First-principles data

compound & space group & case & theory & remark & result & experimental value \\
\hline
gaseous Rh(OH) & - & name: hydroxorhodium & binary-encounter-Bethe (BEB) theory on G0W0 levels//ωB97X-D3(BJ) & not checked against measurements & Maxwellian-averaged ionization rate coefficient at an electron temperature of 2 eV 6.8e-16 m³/s; Maxwellian-averaged ionization rate coefficient at an electron temperature of 3 eV 4.1e-15 m³/s; Maxwellian-averaged ionization rate coefficient at an electron temperature of 5 eV 2e-14 m³/s; Maxwellian-averaged ionization rate coefficient at an electron temperature of 10 eV 8.3e-14 m³/s & - \\
near-surface O out-diffusion in Ru(10$\bar{1}$0) & - & weakest-bound O_ads of 3 per cell (4.3 atoms nm⁻²), starting 2.15–4.3 Å below the surface and ending in the first 2.15 Å below it, both at minimum-energy sites, coadsorbates staying on the surface & RPBE on rescaled rev-vdW-DF2 geometries & not checked against measurements; not the effective barrier, as the route passes a lower minimum that would trap the atom & transition-state energy relative to the initial state, excluding zero-point energy 1.38 eV & - \\
the reaction SiH2I2* → SiH2I* + I* on Si-terminated Mo3Si(110) precovered with 3.7 PF3 per nm² & - & 1.35 nm² cell & harmonic transition-state theory on RPBE//rev-vdW-DF2 & the layer rearranges into a higher form than its reference, and a lower one may exist; only an estimate, as no saddle converged; the reactant is unbound in this method, so this means little & log10 of the forward rate constant in s⁻¹ at 200 °C 11.6; log10 of the forward rate constant in s⁻¹ at 300 °C 11.8; log10 of the forward rate constant in s⁻¹ at 400 °C 11.8 & - \\
amorphous 3:2:1 indium-gallium-zinc oxide & - & Zn atom (bonded to 4 O at 1.88 to 2.12 Å), quenched sample no. 6, free of defects & HSE06 on r2SCAN geometries & such values missed their lab check; a learned potential made the glass & electric quadrupole interaction constant C_Q(⁶⁷Zn) 30.4 MHz & - \\
In-Ga-O in the amorphous phase (In:Ga at. ratio 1:2) & - & In atom (bonded to 5 O; to 6 O without the defect; 1.99 Å from the defect) at an O vacancy (charge 0; the missing O was bonded to 3 In and 1 Ga; nearest metals Ga at 1.8 Å, In at 2.0 Å, In at 2.0 Å, In at 2.8 Å and In at 3.6 Å) & LAK on r2SCAN geometries & such values missed their lab check, which had only other elements; a learned potential made the glass & indium-115 quadrupolar coupling C_Q 280 MHz & - \\
monoclinic HfO$_2$ & P2$_1$/c, #14 & Li$_\text{i}$-Mg$_\text{Hf}$ associate, 0 charge state, S = 1/2, symmetry close to C1 & r2SCAN on HSE06 geometries & this charge is never the stable one & total net spin on hafnium atoms -0.03 electrons; total net spin on lithium atoms 0.00 electrons; total net spin on magnesium atoms 0.00 electrons; total net spin on oxygen atoms 1.04 electrons & - \\
reaction Ti(CH3)Cl3* → TiCl3* + CH3* on Al-terminated γ-TiAl(110) precovered with 8.8 Cl per nm² & - & in-plane cell area 1.37 nm² & RPBE//rev-vdW-DF2 & the surface itself rearranges; the layer rearranges into a lower form than its reference; an adsorbed state may be short-lived; the layer has a lower arrangement that the search missed; counts from the reactant's rearranged layer; the top may be too high, as its layer is in a higher form than the reactant's; the search may have missed a lower arrangement of the layer; may include a further rebuilding of the surface; the layer is metastable; no saddle, and the path may rise further; the reactant is unbound in this method, so this means little & peak energy of the proposed reaction pathway with respect to the adsorbed reactant 3.33 eV & - \\
GaSb & F-43m & under a constant hydrostatic pressure of 8 GPa & GGA-PBEsol & - & lattice parameter a 5.879 Å & GaSb (zincblende, F-43m) at ambient pressure: a = 6.096 Å (298 K) \\
gas-phase dissociative electron attachment e⁻ + LaCl2(OEt) → LaCl(OEt) + Cl⁻ & - & - & ωB97M-V//ωB97X-D3(BJ) & not checked against measurements & thermochemical threshold at 0 K 1.81 eV & - \\
quartz (SiO$_2$) & P3$_2$21, #154 & Li$_\text{i}$-Al$_\text{Si}$ associate, charge +1, spin 1/2, about C1 symmetry, nucleus: Si with 4 O at 1.59 to 1.69 Å, 1.69 Å from the atom with the most spin & HSE & HSE06, which gave the structure, may spread the hole too far; the isotropic part lacks core polarization & isotropic HFCC of ²⁹Si 29.2 MHz; ²⁹Si dipolar hyperfine coupling T (A∥ = a$_{iso}$ + 2T) 0.61 MHz & - \\
bare Pd(111) & - & surface Pd atom (bonded to 9 Pd, and to Cl of the adsorbate; level with the adsorbate-free surface's top heavy atom; one of 3 alike) beside reacted ClF3 (split into Cl (on Pd) and 3 × F (on Pd)), coverage 0.95 per nm² & PBEsol ΔSCF on r2SCAN+rVV10 geometries & its lab check passed, but had no case like this; other products may be lower & Pd 3d5/2 binding energy (referenced to the Fermi level, calibrated to one measured line) 334.99 eV; palladium 3d5/2 core-electron binding energy shift (ΔCEBE) from the same level in the substrate -0.09 eV & - \\
O vacancy with added H and F near the interface of amorphous SiO$_2$ on amorphous InGaZnO$_4$ & - & 1.2 Å into the a-InGaZnO$_4$ from interface 2 & TASK & one site in one model; shallow levels aren't counted & thermodynamically stable charge state with E$_F$ at the valence band maximum of amorphous InGaZnO$_4$ 2 e; stable defect charge for the Fermi level at the bottom of the conduction band of amorphous InGaZnO$_4$ 0.00 e & - \\